B-O bond-breaking reaction of water with the borosilicate glass model B(OH)F-OSi(OH)$_3$ in aqueous solution, pure water, 3 explicit water molecules added, via the associative pathway; DLPNO-CCSD(T)/CBS//B3LYP-D4 plus ωB97M-V/SMD solvation (remark: this method missed its lab check; the change with temperature is unreliable); log₁₀(k$_{TST}$/s⁻¹) per bond (pure H₂O, 80 °C) 5.9; log₁₀(k$_{TST}$/s⁻¹) per bond (pure H₂O, 160 °C) 5.5
PtAl2 (space group Fm-3m), fluorite-type structure, in tension along [111], other stresses relaxed; GGA-PBEsol (remark: past the first instability in r2SCAN); σ$_{true}$ at 17.5% tensile strain 13.9 GPa; σ$_{true}$ at 20% tensile strain 14.6 GPa; σ$_{true}$ at 22.5% tensile strain 15.4 GPa; σ$_{true}$ at 25% tensile strain 16.3 GPa; σ$_{true}$ at 27.5% tensile strain 16.9 GPa; σ$_{true}$ at 30% tensile strain 17.1 GPa
low quartz (SiO$_2$), B on the Si site (BSi), charge -1, C2 symmetry, local vibrational mode: the highest of 2, in a phonon gap; HSE06 at r²SCAN's lattice (remark: its lab check passed, but had no case like this; may lie within the host's longitudinal optical band); harm. freq. 925 cm^-1
dissociation of adsorbed CH$_3$CHCHC into adsorbed CH$_2$CHCHC and H on the Al/Ir-terminated IrAl(110) surface; optB88-vdW//rev-vdW-DF2 (remark: not checked against measurements); reaction energy for separately adsorbed reactants and products -0.24 eV